{"formula": "SbAsTe3", "sg": "#160", "xc": "r2SCAN+rVV10", "formation energy [eV/atom]": -0.05}
{"formula": "Pd5CuHg3", "sg": "#107", "xc": "DFT-r2SCAN", "formation energy [eV/atom]": -0.19}
{"formula": "Mg2RuPtIn2", "sg": "#134", "xc": "DFT-r2SCAN", "formation energy [eV/atom]": -0.43}
{"formula": "Ga2PSe", "sg": "#156", "xc": "r2SCAN+rVV10", "formation energy [eV/atom]": -0.57}
{"formula": "GeNb9O9Cl20F", "sg": "#1", "xc": "r2SCAN+D4", "formation energy [eV/atom]": -2.05}
{"formula": "CaCoTi2O6", "sg": "#146", "xc": "r2SCAN+U", "formation energy [eV/atom]": -2.93}
{"formula": "Cd2Si3Se7S", "sg": "#8", "xc": "DFT-r2SCAN", "formation energy [eV/atom]": -0.61}
{"formula": "Sc8O5N", "sg": "#123", "xc": "DFT-PBEsol", "formation energy [eV/atom]": -2.51}
{"formula": "Nd2Zr3O9", "sg": "P-1", "xc": "HSEsol", "formation energy [eV/atom]": -3.65}
{"formula": "MgAl2S4", "sg": "#74", "xc": "DFT-PBEsol", "formation energy [eV/atom]": -1.19}
{"formula": "LaMg2Pd", "sg": "Cmcm", "xc": "DFT-r2SCAN", "formation energy [eV/atom]": -0.54}
{"formula": "LiSiC", "sg": "#164", "xc": "DFT-HSE06", "formation energy [eV/atom]": -0.11}